First-principles data

At the DFT (r2SCAN) level, the 11 O atoms (those within 4 Å of the defect) at an O vacancy holding one H (charge +1; as H on metal; the missing O was bonded to 2 Ga and 1 Zn; nearest metals Ga at 1.8 Å, Zn at 1.8 Å, Ga at 2.9 Å, Zn at 3.8 Å and Ga at 3.9 Å) in glassy InGaZnO4 (remark: not checked against measurements; a learned potential made the glass; without the cell's charged background, about 0.2 eV higher per unit of positive charge) shows an average O 1s XPS binding-energy shift (initial-state approximation, referenced to the same atoms without the defect) of 0.12 eV.